Calculated properties

Compound  Symmetry  System  Functional  Remark  Result
pristine Rh(111)  -  band of the symmetric Mo-O stretch of O bonded to Mo and Rh (one mode per cell) at the reacting site before the step MoO2Cl* → MoO2* + Cl* (earlier: MoO2Cl2 dissociates at its bond to Cl), 1.0 nm² cell  PBEsol  -  mean bond distance of the stretching bonds 1.765 Å
β-Ga2O3  C2/m  complex of a Ga monovacancy and the H interstitial, on the Ga site with 4 O neighbours at a mean 1.84 Å, net spin 1 μB at charge +1 and 2 μB at charge 0, in a metastable form at charge +1  HSE06  may be a broken-symmetry spin state; one charge is never the lowest (negative U); the spin is unsure; such energies were too low in their lab check  photon energy of vertical emission on electron capture at charge +1, if radiative 2.00 eV
the gas-phase abstraction CrO2Cl2 + CH3 → CrO2Cl + CH3Cl  -  -  r2SCAN-D4//ωB97X-D3(BJ)  the same calculation in ωB97M-V missed its lab check on activation energies; the saddle lies below the separated products  enthalpy barrier at 298 K with respect to the free reactants on the doublet potential energy surface -12.3 kJ mol⁻¹
Ga1 In1 O4 Zn1  P2/m  N interstitial, Ga and Zn ordered in rows, charge 0, spin 1/2, about Cs symmetry, nucleus: O with 1 N at 1.34 Å and 2 In at 2.15 Å, 1.34 Å from the atom with the most spin  PBEsol on HSE06 geometries  -  isotropic ¹⁷O HFCC -8.26 MHz; anisotropic ¹⁷O hyperfine coupling constant b (A∥ = a + 2b) -35.4 MHz; integrated spin magnetization in the atom's Voronoi volume 0.201 electrons
otherwise hydrogen-covered germanium (001)-(2×1) surface  -  reaction Ga(CH3)2* + H* → GaCH3* + CH4(g) (elimination from an adsorbed fragment; the group's CH3 leaves with the other site's H) at the two atoms of one dimer (Ge-Ga(CH3)2 and Ge-H), 2.56 nm² cell  r2SCAN+rVV10  not checked against measurements  activation barrier 1.68 eV; backward barrier from the adsorbed products 1.27 eV
reaction TaH2(NH3)Cp2* → TaH(NH3)Cp2* + H* on N-terminated ε-TaN(10-11)  -  -  rev-vdW-DF2  -  r(Ta···H) of the scissile bond in the transition structure 3.26 Å; magnitude of the TS imaginary frequency with the slab atoms held fixed 35 cm^-1; Bader charge on the adsorbate in the transition state (net) -0.77 e; zero-point energy correction to the forward activation energy -0.05 eV
amorphous indium gallium zinc oxide with an atomic ratio of In:Ga:Zn = 2:1:1  -  O atom (bonded to 2 In, 1 Ga and 1 Zn; 2.74 Å from the defect) at an O vacancy holding one H (charge +1; as H on metal; the missing O was bonded to 1 In and 2 Ga; nearest metals Ga at 1.7 Å, Ga at 2.2 Å, In at 2.3 Å, In at 3.0 Å and Zn at 3.4 Å)  HSE06 on r2SCAN geometries  such values missed their lab check; a learned potential made the glass  ¹⁷O quadrupolar coupling constant C_Q -2.01 MHz
Re/MgO(100) (single adatom, bare surface)  -  -  transition-state theory on PBEsol with r2SCAN+rVV10's prefactor  the same calculation in r2SCAN+rVV10 missed its lab check on barriers; assumes that the spin changes freely along the path  hopping rate per path in the easiest direction at 25 °C 15 s⁻¹; hopping rate per path in the easiest direction at 100 °C 2900 s⁻¹; hopping rate per path in the easiest direction at 250 °C 1.2e+06 s⁻¹; hopping rate per path in the easiest direction at 400 °C 3.2e+07 s⁻¹
B2 Nb1  P6/mmm  vacancy-assisted Hf migration, on Nb's site, paired with a vacancy of Nb  optB86b-vdW on r2SCAN geometries  not checked against measurements; activation energies built on it missed their lab check  migration energy in the (001) plane 6.21 eV; upper-bound activation energy for migration in three dimensions 9.31 eV; highest transition-state energy among the impurity hops, referenced to the ground-state impurity–vacancy complex 6.21 eV
Ta2AlC  P63/mmc  Re migration by the vacancy mechanism, on Al's site, paired with a vacancy of Al  PBEsol on r2SCAN geometries  not checked against measurements; activation energies built on it missed their lab check  migration energy in the (001) plane 1.38 eV; highest transition-state energy among the impurity hops, referenced to the ground-state impurity–vacancy complex 1.38 eV
bare InAs(111)B-(2×2)  -  reaction H2O(g) → OH* + H* (dissociative adsorption) at two atoms of one trimer (bare As and bare As), 1.92 nm² cell  rev-vdW-DF2//r2SCAN+rVV10  r2SCAN+rVV10 missed its lab check on barriers  ΔE‡ (from the adsorbed state) 1.28 eV; apparent barrier referenced to separated reactants 1.06 eV; reverse activation barrier E_a(rev) 0.60 eV; maximum uphill energy along the reaction pathway, from any state to any later one 1.28 eV
amorphous SiO2 with 4.1 F per nm²  -  etch step (*O)SiF3 + NF3(g) → *ONF2 + SiF4(g) (NF3 breaking the last Si-O back bond; once the site has reacted with 1 HF), at the Si that starts bonded to F at 1.56, F at 1.57, F at 1.57 and O at 1.61 Å, whose 1.61 Å bond breaks, 1.45 nm² cell  HSE06-D3(BJ)//r2SCAN+rVV10 with a ωB97M-V cluster correction  not checked against measurements; a better way to the gas may need less; one patch of a glass that a learned potential made; one site of one small amorphous model; the surface is metastable, as it has a lower form  energy required to desorb the volatile reaction product 0.31 eV
homogeneous gas reaction in which ScHCl2 and SiH4 swap ligands to yield ScH2Cl and SiH3Cl  -  -  collision-limit rate theory on PW6B95-D3(BJ)//ωB97X-D3(BJ)  not checked against measurements; no saddle was found, and the real rate may be far lower  upper limit to log₁₀ k at 100 °C (high-pressure limit, k in cm³ molecule⁻¹ s⁻¹) -28.9; upper limit to log₁₀ k at 200 °C (high-pressure limit, k in cm³ molecule⁻¹ s⁻¹) -24.5; upper limit to log₁₀ k at 300 °C (high-pressure limit, k in cm³ molecule⁻¹ s⁻¹) -21.7; upper limit to log₁₀ k at 400 °C (high-pressure limit, k in cm³ molecule⁻¹ s⁻¹) -19.7
Cu  Fm-3m  zirconium atoms randomly occupying copper lattice sites, 5.8 per 100 lattice sites  LDA on PBEsol geometries  -  N(E_F) 0.38 states/(eV atom)
clean molybdenum (110) surface  -  ordered monolayer of the thiol C7H8S (R-SH → RS* + ½ H2, R = benzyl)  optB88-vdW on rev-vdW-DF2 geometries  not checked against measurements; a small difference, which magnifies errors  ΔE_rxn per additional molecule for a coverage change from 3.58 to 4.09 nm⁻² (exothermic if negative) -2.7 eV; ΔE_rxn per additional molecule for a coverage change from 4.09 to 4.77 nm⁻² (exothermic if negative) -2.2 eV
amorphous ternary oxide containing gallium and zinc in a mole ratio of 1 to 1  -  O atom (bonded to 2 Ga and 1 Zn; 3.91 Å from the defect) at an O vacancy holding two H (charge +2; as one H on metal and a hydroxyl; the missing O was bonded to 2 Ga and 1 Zn; nearest metals Ga at 1.7 Å, Ga at 1.9 Å, Zn at 2.3 Å, Zn at 2.7 Å and Ga at 3.4 Å)  r2SCAN  not checked against measurements; a learned potential made the glass; without the cell's charged background, about 0.2 eV higher per unit of positive charge; with the core hole its sign may differ  initial-state oxygen 1s core-electron binding energy minus its mean value in the film without defects -0.16 eV; O 1s binding energy shift in the initial-state approximation, relative to the same atom without the defect 0.01 eV
wurtzite AlN  P63mc  interstitial Al, net spin 0 μB at charge +1 and 1 μB at charge 0  r2SCAN  such values missed their lab check  Franck–Condon energy E_FC in final charge state +1, from the ground-state geometry of initial charge state 0 0.98 eV; Huang–Rhys S of the final charge state +1 after a vertical transition at the geometry of charge state 0 26; ħΩ (charge +1, +1/0 configuration coordinate) 33 meV; ħΩ (charge 0, +1/0 configuration coordinate) 37 meV; emission linewidth at 0 K for hole capture by the 0 charge state 0.49 eV
chlorine-doped TiO2 in the anatase (I41/amd) structure (Cl on 1.56% of O sites, 9.1×10²⁰ Cl atoms per cm³)  -  periodic array of neutral dopants, at the undoped r2SCAN lattice, site symmetry m, no spin-orbit coupling  LAK on r2SCAN geometries  the same calculation in HSE06 missed its lab check; another form is close in energy, and other methods may prefer it  electron effective mass from the plasma frequency (undoped host, rigid bands, same n) 0.905 mₑ; rigid-band unscreened plasma energy of the pristine host at equal electron density 1.18 eV
argutite (GeO2)  -  complex of a Sb-for-Ge substitution and a Ge monovacancy, in its lowest form at each charge  r2SCAN  not checked against measurements  relaxation volume (charge state -3, electron reservoir at the VBM) 13.7 Å³; Ω_rel for q = -3 with E_F at the conduction-band minimum -11.0 Å³; rate of change of the formation energy with equibiaxial tensile strain in (001), charge -3, Fermi level at the top of the valence band -353 meV/%; rate of change of formation energy with axial tensile strain, stress applied along [100] only, charge -3, electron chemical potential at the valence band maximum -93 meV/%
GeO2 on Ge(110)  -  Ge dangling bond (backed by three Ge) (charge -1; 0.5 Å into the Ge from the interface; nearest its centre are Ge at 0.0 Å, Ge at 2.5 Å and Ge at 2.5 Å) in a stack  PBEsol on HSE06 geometries  atoms' shifts narrowly missed their lab check; one small model of the interface  defect-induced O 1s core-level binding-energy shift without final-state effects, for an individual atom 4.2 Å from the defect centre -0.21 eV
Co-substituted wurtzite ZnO (8.33% cation-site substitution)  -  stress-free, one quasi-random Zn44Co4O48 cell, lowest unconstrained path found for polarization reversal in 48 formula units  PBEsol  not checked against measurements; a structure has almost no gap, so the k-mesh may be too coarse  switching barrier E_b 59.1 meV per formula unit
the aqueous cleavage of the In-O bond of In(OH)F(H2O)-OIn(OH)2(H2O) (a cluster model of In2O3) by H3PO4  -  3 further explicit waters, etchant at 1 mol/L, a path on which the metal first binds the new group  ωB97M-V/C-PCM//B3LYP-D4  this method missed its lab check; includes the metal's uptake of water; the metal may hold too few waters; forms with a further bridge, which can be much lower, were left out  reactant-complex free energy at 25 °C, referenced to the free reactants -111.8 kJ mol⁻¹; ΔG‡(TS1) vs. separated reactants (In–O formation, 25 °C) -100.9 kJ mol⁻¹; ΔG of TS2 vs. separated reactants (In–O cleavage, 25 °C) -105.6 kJ mol⁻¹; relative Gibbs energy of the post-reaction complex (25 °C, separated reactants as zero) -103.0 kJ mol⁻¹
amorphous In-Ga-Zn oxide (In:Ga:Zn = 5:1:6)  -  Zn atom (bonded to 5 O; 3.65 Å from the defect) at interstitial H (charge -1; as a hydroxyl; nearest metals Zn at 2.2 Å, Zn at 2.4 Å, In at 2.5 Å, Zn at 2.7 Å and In at 2.7 Å)  HSE06 on r2SCAN geometries  such values missed their lab check; a learned potential made the glass; it may ionize in a larger cell; metals trap two of the electrons, and in HSE06 such forms are almost never as stable as charge +1  ⁶⁷Zn quadrupolar coupling constant C_Q 25.2 MHz
rutile SnO2  -  complex of a N-for-O substitution and a Zn-for-Sn substitution, charge -2, spin 1/2, about C2v symmetry, nucleus: Sn with 5 O at 2.07 to 2.10 Å and 1 N at 2.08 Å, 2.08 Å from the atom with the most spin, mean of 2 alike  PBEsol on HSE06 geometries  -  integrated spin magnetization in the atom's Voronoi volume -0.004 electrons